Calculated properties

When the initial uptake of (tert-butyl)phosphine with no inhibitor on Si(100)-(2×1), with one H on each dimer atom versus amorphous SiO2 with 4.1 OH per nm² (precursor at 10 Pa) is calculated with transition-state theory on HSE06-D3(BJ)//r²SCAN+rVV10 (no better than guessing on published processes) (remark: r2SCAN+rVV10 missed its lab check on sticking probabilities; first steps on ideal surfaces, not a film's selectivity; one patch of a glass that a learned potential made; the limits are for a further step that takes 1 s or no time; the slab has a lower form; this approach missed its lab check on selectivity; uptake on SiO2 may be too low), the lower-bound log10 uptake selectivity (rate on H-terminated Si over rate on SiO2) at 400 °C is 5.0, the lower-bound log10 uptake selectivity (rate on H-terminated Si over rate on SiO2) at 500 °C is 2.9, the lower-bound log10 uptake selectivity (rate on H-terminated Si over rate on SiO2) at 600 °C is 2.7, the log10 uptake rate ratio (H-terminated Si/SiO2, 400 °C, upper bound) is 11.1, the log10 uptake rate ratio (H-terminated Si/SiO2, 500 °C, upper bound) is 9.8 and the log10 uptake rate ratio (H-terminated Si/SiO2, 600 °C, upper bound) is 8.9.